Compound, Symmetry, System, Method, Remark, Result, experimental value
SrB2PbSe6, #148, -, LAK, doubtful: it includes the strain energy of another functional's geometry, enthalpy of formation -0.5 eV atom⁻¹, -
WMoV4Ti2Si4, #8, -, DFT-PBEsol, -, density of states within about 0.4 eV of the Fermi energy 0.723 states/eV per atom, -
In4Ga2AlAs7, C2, -, DFT-HSE06, -, average volume per atom 26 Å³ per atom, -
Be2Cd3Se2Te3, R3m, -, PET-OMat-S (machine-learned potential), -, shear modulus (VRH average) 16.88 GPa; polycrystalline Young's modulus (Hill) 44.91 GPa; elastic modulus C11 60.73 GPa; elastic modulus C12 33.23 GPa; elastic modulus C13 30.11 GPa; elastic modulus C33 95.41 GPa, -
BN (boron nitride), #42, -, DD-r2SCANH, -, computed band-gap energy 6.0 eV, "BN (hexagonal (h-BN), P63/mmc): band gap = 5.8 eV (reflection)"
CuMnGaS3, P1, spins up-up-down-down, DFT-PBEsol, -, computed band-gap energy 0.2 eV, -
HfCu2Se3, #12, -, DFT-r2SCAN, doubtful, mh* (harmonic average over directions) 0.519 m0, -
Ti3Mg2O8, #12, -, DFT-PBEsol, -, bulk modulus K 152 GPa, -
SiSe2 (silicon diselenide), #164, -, rev-vdW-DF2, -, shear modulus (VRH average) 26.64 GPa; polycrystalline Young's modulus (Hill) 65.28 GPa; energy per atom referenced to the I-42d structure 65.35 meV per atom; Poisson's ratio (Hill) 0.225, -
InBi3S6, #160, -, HSE06+D3, -, computed minimum direct band gap 1.601 eV, -
C24H16S2, #4, -, rVV10, -, lowest zone-center optical phonon frequency (negative if imaginary) -101.3 cm^-1, -
ZrAl2SrO6, #123, -, mBJ, -, computed band-gap energy 2.5 eV, -